DFT results

| formula | system | method | remark | result |
|---|---|---|---|---|
| the reaction SiFCH3* → CH3* + SiF* on Ni/Si-terminated NiSi(010) (axes b < a < c) | - | rev-vdW-DF2 | - | carbon-silicon distance in the activated complex (bond being broken) 2.06 Å; magnitude of the TS imaginary frequency with the slab atoms held fixed 94 cm⁻¹; transition-state net Bader charge of the adsorbate -0.09 e; change in forward activation energy on including zero-point energy -0.03 eV |
| decomposition of adsorbed Ru(acac)3 to adsorbed Ru(acac)2 and adsorbed acetylacetonate on the ruthenium (0001) surface precovered with 12.6 silicon atoms per square nanometer | 1.59 nm² cell, acac: acetylacetonate | harmonic transition-state theory on RPBE//rev-vdW-DF2 | the surface itself rearranges; an adsorbed state may be short-lived; the layer has a lower arrangement that the search missed; the search may have missed a lower arrangement of the layer; the path may rise further; only an estimate, as no saddle converged; may be too fast, as any rise to the separated fragments isn't counted; the reactant is unbound in this method, so this means little | 200 °C forward rate constant, log10(k/s⁻¹) -5.8; 300 °C forward rate constant, log10(k/s⁻¹) -2.7; 400 °C forward rate constant, log10(k/s⁻¹) -0.5 |
| bare monoclinic HfO2(-111) | F atom (bonded to Hf of the surface) of reacted TaF5 (split into F4Ta (on Hf and O) and F (on Hf)), coverage 0.76 per nm² | r2SCAN on r2SCAN+rVV10 geometries | other products may be lower | ground-state partial charge on F from Bader analysis -0.70 e; Bader atomic charge q(F) in the core-hole final state, hole charge counted 0.04 e; Bader electron gain ΔN of the adsorbate in response to core ionization (overestimates the transferred charge) 0.23 |
| TeO2 in non-crystalline form | reaction Te-O + NH3 → Te-NH2 + H-O of one molecule with one Te-O bond, at one 1.84 Å bond picked for a low transition state, with the attacked Te bonded to 4 O, and the leaving O to 1 Te | r2SCAN+rVV10 | a learned potential made the glass | zero-point vibrational energy correction for the pre-reactive complex with respect to the separated molecule and glass 0.16 eV |